{"compound": "O vacancy close to the o-Hf0.5Zr0.5O2(100)/a-SiO2 heterointerface", "system": "0.3 Å into the orthorhombic Hf0.5Zr0.5O2 from interface 1", "method": "TASK", "remark": "one site in one model; shallow levels aren't counted", "stable charge state with the Fermi level at the VBM of orthorhombic Hf0.5Zr0.5O2 [e]": 2, "lowest-formation-energy charge state at the CBM of orthorhombic Hf0.5Zr0.5O2 [e]": -2}